SevenNet-l3i5+D3(BJ) (machine-learned potential) run on In4Ga4SSe7 (P3m1), +0.75% biaxial strain in the (0001) plane finished: average volume per atom = 27.1 Å^3/atom
PBE+U run on PbFeTaO5 (C2/c) finished: average volume per atom = 14.7 Å^3/atom
SevenNet-l3i5+D3(BJ) (machine-learned potential) run on TiYSc2O6 (R32) finished: average volume per atom = 12.1 Å^3/atom
r2SCAN run on hexagonal NbZrN2 (P-6m2, No. 187) finished: average volume per atom = 11.4 Å^3/atom